{"compound": "tetragonal Ta3B2", "space_group": "P4/mbm, #127", "system": "sodium substitutional on tantalum (12-fold site), site fraction 1/18", "method": "PBEsol", "substitution energy [eV]": 4.2}
{"compound": "orthorhombic Sr2Ni4Ga3Sn", "space_group": "C222, #21", "system": "copper substitutional on nickel (site 2 of 3), site fraction 1/12", "method": "r2SCAN+rVV10", "substitution energy [eV]": 0.2}
{"compound": "rock-salt InP", "space_group": "Fm-3m, #225", "system": "palladium substitutional on indium, site fraction 1/16", "method": "N12", "substitution energy [eV]": -0.4}
{"compound": "L21 TaCo2Al", "system": "iron substitutional on aluminum, site fraction 1/8", "method": "r2SCAN", "substitution energy [eV]": 1.3}
{"compound": "Ni2CuAl3", "space_group": "P4/mmm", "system": "Pd substituting for Cu, 1 in 4", "method": "PET-OMat-S (machine-learned potential)", "substitution energy [eV]": -1.3}
{"compound": "cubic Cs2NaCeCl6", "space_group": "Fm-3m, #225", "system": "rubidium substitutional on cesium, site fraction 1/8", "method": "PET-OMat-S (machine-learned potential)", "substitution energy [eV]": 0.3}
{"compound": "monoclinic Sc3Sb2Te", "space_group": "C2/m, #12", "system": "tin substitutional on antimony, site fraction 1/10", "method": "MACE-MPA-0 (machine-learned potential)", "substitution energy [eV]": 0.8}
{"compound": "rhombohedral YCd2SbO6", "space_group": "R3, #146", "system": "molybdenum substitutional on antimony, site fraction 1/4", "method": "HSE06", "remark": "doubtful: it includes the strain energy of another functional's geometry", "substitution energy [eV]": -0.7}
{"compound": "monoclinic In4SiS4", "space_group": "Cc, #9", "system": "magnesium substitutional on indium (site 3 of 4), site fraction 1/16", "method": "HSE06", "remark": "doubtful: it includes the strain energy of another functional's geometry", "substitution energy [eV]": -0.7}
{"compound": "tetragonal ScIr2In", "space_group": "P4/mmm, #123", "system": "gold substitutional on iridium, site fraction 1/16", "method": "r2SCAN+SOC", "remark": "doubtful: it includes the strain energy of another functional's geometry", "substitution energy [eV]": 0.4}
{"compound": "cubic K2HfTaO6", "space_group": "Fm-3m, #225", "system": "strontium substitutional on potassium, site fraction 1/8", "method": "PBEsol", "substitution energy [eV]": -4.6}
{"compound": "kagome metal KV3Sb5", "system": "gallium substitutional on antimony (6-fold site), site fraction 1/15", "method": "vdW-DF-C09", "remark": "doubtful: it includes the strain energy of another functional's geometry", "substitution energy [eV]": 0.0}
{"compound": "rhombohedral RbLi2BiCl6", "space_group": "R-3, #148", "system": "lead substitutional on bismuth, site fraction 1/4", "method": "PBEsol", "substitution energy [eV]": 1.0}
{"compound": "orthorhombic LaGaO3", "space_group": "Pnma, #62", "system": "titanium substitutional on lanthanum, site fraction 1/8", "method": "HSE06", "remark": "doubtful: it includes the strain energy of another functional's geometry", "substitution energy [eV]": 3.4}
{"compound": "tetragonal Co2NiAg", "space_group": "I4/mmm, #139", "system": "iridium substitutional on cobalt, site fraction 1/18", "method": "PET-OMat-S (machine-learned potential)", "substitution energy [eV]": 0.1}
{"compound": "monoclinic Mo3Al8", "space_group": "C2/m, #12", "system": "antimony substitutional on molybdenum (11-fold site), site fraction 1/9", "method": "PET-OMAD-S (machine-learned potential)", "substitution energy [eV]": 2.7}
{"compound": "FeSi-type RuSi", "system": "chromium substitutional on ruthenium, site fraction 1/16", "method": "r2SCAN", "substitution energy [eV]": 0.9}
{"compound": "cubic HfIrCoIn", "space_group": "F-43m, #216", "system": "iron substitutional on cobalt, site fraction 1/8", "method": "r2SCAN", "substitution energy [eV]": 0.8}
{"compound": "trigonal Ca2Au2PSb", "space_group": "P3m1, #156", "system": "tellurium substitutional on antimony, site fraction 1/9", "method": "r2SCAN", "remark": "doubtful", "substitution energy [eV]": 0.1}
{"compound": "triclinic Ag2ZnSnS3Te", "space_group": "P1, #1", "system": "arsenic substitutional on sulfur (site 2 of 2), site fraction 1/15", "method": "r2SCAN+rVV10", "substitution energy [eV]": 1.6}
{"compound": "SiTe2", "system": "Sb substituting for Si in a sheet, 1 in 8", "method": "BLYP", "remark": "doubtful: it includes the strain energy of another functional's geometry", "substitution energy [eV]": 0.6}
{"compound": "alpha-As2Te3", "space_group": "C2/m, #12", "system": "cadmium substitutional on arsenic (6-fold site), site fraction 1/12", "method": "r2SCAN+D3(BJ)", "remark": "doubtful", "substitution energy [eV]": -0.3}
{"compound": "chalcopyrite AgInS2", "space_group": "I-42d, #122", "system": "silicon substitutional on silver, site fraction 1/10", "method": "MACE-MPA-0 (machine-learned potential)", "substitution energy [eV]": 1.8}
{"compound": "Ba2ZnBi2", "space_group": "C2/c", "system": "Sb substituting for Zn, 1 in 6", "method": "PBEsol", "substitution energy [eV]": 1.4}
{"compound": "hexagonal CaLaPt4Sn2", "space_group": "P-6m2, #187", "system": "lead substitutional on tin, site fraction 1/8", "method": "r2SCAN", "substitution energy [eV]": 0.8}
{"compound": "L12 VIr3", "system": "hafnium substitutional on vanadium, site fraction 1/8", "method": "optB86b-vdW", "remark": "doubtful: it includes the strain energy of another functional's geometry", "substitution energy [eV]": -1.3}
{"compound": "tetragonal La4SnSe3", "space_group": "I4/mmm, #139", "system": "antimony substitutional on tin, site fraction 1/4", "method": "PBEsol", "substitution energy [eV]": -0.8}
{"compound": "trigonal La3Pt9AlB2", "space_group": "P-3m1, #164", "system": "strontium substitutional on lanthanum (6-fold site), site fraction 1/6", "method": "PBEsol", "substitution energy [eV]": 0.8}
{"compound": "hexagonal WMo3Se8", "space_group": "P-6m2, #187", "system": "scandium substitutional on tungsten, site fraction 1/4", "method": "r2SCAN+D3(BJ)-ATM", "remark": "doubtful: the cell isn't fully relaxed", "substitution energy [eV]": -0.5}
{"compound": "hexagonal La3NiSn", "space_group": "P63/mmc, #194", "system": "cadmium substitutional on tin, site fraction 1/6", "method": "PBEsol", "substitution energy [eV]": 1.1}
{"compound": "orthorhombic Sr2Ag3ZnAl4", "space_group": "C222, #21", "system": "cadmium substitutional on silver (4-fold site), site fraction 1/9", "method": "HSE06", "substitution energy [eV]": 0.0}
{"compound": "monoclinic SnPSe3", "space_group": "Pc, #7", "system": "silicon substitutional on phosphorus (site 1 of 2), site fraction 1/8", "method": "HSE06", "remark": "doubtful: this method may have relaxed the cell to another structure than the given one", "substitution energy [eV]": 0.0}